First-principles data

ωB97X-D3(BJ) gives gaseous AlHF⁺ (singlet, cation of: fluorohydridoaluminium) a zero-point energy of 0.241 eV.
ωB97X-D3(BJ) predicts that gaseous MnCl2⁻ (quintet, anion of: manganese dichloride) has a zero-point energy of 0.053 eV.
ωB97X-D3(BJ) predicts that gaseous BF3(py)⁺ (doublet, in loosely held pieces, cation of: trifluoro(pyridine)boron) has a zero-point energy of 2.747 eV.
ωB97X-D3(BJ) predicts that gaseous Ga(acac) (name: (acetylacetonato)gallium) has a zero-point energy of 3.071 eV.
ωB97X-D3(BJ) predicts that gaseous Ru(NMe2)3⁺ (singlet, cation of: tris(dimethylamido)ruthenium) has a zero-point energy of 6.779 eV.
ωB97X-D3(BJ) predicts that gaseous S(OH) (name: hydroxosulfur) has a zero-point energy of 0.365 eV.
ωB97X-D3(BJ) predicts that gaseous GeMe3(OH)⁺ (doublet, cation of: hydroxytrimethylgermane) has a zero-point energy of 3.315 eV.
ωB97X-D3(BJ) predicts that gaseous SnBr4⁺ (doublet, cation of: tin tetrabromide) has a zero-point energy of 0.092 eV, a min. harmonic vib. freq. of 51 cm-1 and a highest harmonic vibrational frequency of 343 cm-1.
ωB97X-D3(BJ) predicts that gaseous RhH⁺ (doublet, cation of: rhodium monohydride) has a zero-point energy of 0.145 eV and a harmonic vibrational frequency of 2340 cm-1.
ωB97X-D3(BJ) gives gaseous S(O)H⁺ (singlet, cation of: hydridooxosulfur) a zero-point energy of 0.305 eV.
ωB97X-D3(BJ) predicts that gaseous WCl5(NCMe) (name: (acetonitrile)pentachlorotungsten) has a zero-point energy of 1.484 eV.
ωB97X-D3(BJ) predicts that gaseous HNsBu2⁺ (doublet, cation of: di-sec-butylamine) has a zero-point energy of 7.168 eV.
ωB97X-D3(BJ) predicts that gaseous POBr3⁺ (doublet, cation of: tribromooxophosphorus) has a zero-point energy of 0.199 eV, a min. harmonic vib. freq. of 104 cm-1 and a highest harmonic vibrational frequency of 958 cm-1.
ωB97X-D3(BJ) predicts that gaseous ZnEt(OSiH3)⁺ (doublet, cation of: ethyl(siloxo)zinc) has a zero-point energy of 2.481 eV.
ωB97X-D3(BJ) predicts that gaseous ZnCl(OSiH3)⁺ (doublet, cation of: chloro(siloxo)zinc) has a zero-point energy of 0.733 eV and a highest harmonic vibrational frequency of 2341 cm-1.
ωB97X-D3(BJ) predicts that gaseous GaEtCl (name: chloro(ethyl)gallium) has a zero-point energy of 1.791 eV.
ωB97X-D3(BJ) predicts that gaseous Mo(cod)(CO)4⁺ (doublet, cation of: tetracarbonyl(1,5-cyclooctadiene)molybdenum) has a zero-point energy of 5.951 eV.
ωB97X-D3(BJ) gives gaseous c-C5H10 (name: cyclopentane) a zero-point energy of 3.856 eV.
ωB97X-D3(BJ) gives gaseous TiCp2 (name: bis(cyclopentadienyl)titanium) a zero-point energy of 4.584 eV.
ωB97X-D3(BJ) gives gaseous BeI (name: beryllium monoiodide) a zero-point energy of 0.039 eV and a harmonic vibrational frequency of 622 cm-1.
ωB97X-D3(BJ) predicts that gaseous GaMe(nPr)⁺ (singlet, cation of: methyl(propyl)gallium) has a zero-point energy of 3.543 eV.
ωB97X-D3(BJ) gives gaseous SiPhCl3⁺ (doublet, cation of: trichloro(phenyl)silane) a zero-point energy of 2.589 eV.
ωB97X-D3(BJ) predicts that gaseous Bi(OMe)⁻ (doublet, anion of: methoxobismuth) has a zero-point energy of 1.090 eV, a min. harmonic vib. freq. of 102 cm-1 and a highest harmonic vibrational frequency of 2970 cm-1.
ωB97X-D3(BJ) predicts that gaseous GaMeBr (name: bromo(methyl)gallium) has a zero-point energy of 0.985 eV, a min. harmonic vib. freq. of 81 cm-1 and a highest harmonic vibrational frequency of 3185 cm-1.
ωB97X-D3(BJ) predicts that gaseous GaMe(OSiMe3)⁺ (singlet, cation of: methyl(trimethylsiloxo)gallium) has a zero-point energy of 4.148 eV.
ωB97X-D3(BJ) predicts that gaseous TiCp(OH)2 (name: (cyclopentadienyl)dihydroxotitanium) has a zero-point energy of 3.016 eV.
ωB97X-D3(BJ) gives gaseous Ge2⁺ (quartet, cation of: digermanium) a zero-point energy of 0.019 eV and a harmonic vibrational frequency of 299 cm-1.
ωB97X-D3(BJ) gives gaseous HfH2 (name: hafnium dihydride) a zero-point energy of 0.245 eV.
ωB97X-D3(BJ) gives gaseous HfF2Cl2⁺ (doublet, cation of: dichlorodifluorohafnium) a zero-point energy of 0.169 eV, a min. harmonic vib. freq. of 77 cm-1 and a highest harmonic vibrational frequency of 723 cm-1.
ωB97X-D3(BJ) predicts that gaseous CH3CCl3⁻ (doublet, in loosely held pieces, anion of: 1,1,1-trichloroethane) has a zero-point energy of 1.211 eV, a min. harmonic vib. freq. of 26 cm-1 and a highest harmonic vibrational frequency of 3142 cm-1.
ωB97X-D3(BJ) predicts that gaseous CF3CN (name: trifluoroacetonitrile) has a zero-point energy of 0.627 eV, a min. harmonic vib. freq. of 198 cm-1 and a highest harmonic vibrational frequency of 2435 cm-1.
ωB97X-D3(BJ) predicts that gaseous RhH2Cl (name: chlorodihydridorhodium) (remark: a species has a lower, rearranged form) has a zero-point energy of 0.434 eV.